Computed values

rev-vdW-DF2//r2SCAN+rVV10 gives imidazole adsorbed on α-cristobalite SiO2(101) with 4.9 single silanols per nm² (coverage 0.61 per nm², intact) (remark: the same calculation in r2SCAN+rVV10 missed its lab check) an energy of adsorption, negative when adsorption is favorable of -1.05 eV.